First-principles data

AuPt (space group P4/mmm), (110)-plane biaxial strain: +1%, cell clamped out of plane / r²SCAN+rVV10 / D(E) averaged from about 0.2 eV below to about 0.2 eV above EF: 0.731 states/eV per atom / mean magnitude of the group velocity on the Fermi surface: 5.301 10⁵ m/s / E(ε) − E(0): 4.356 meV atom⁻¹ / ⟨σ∥⟩ (tension positive): 4.196 GPa
Ni2Co3Si10 (space group Immm) / PBE / calculated band gap: 0.0 eV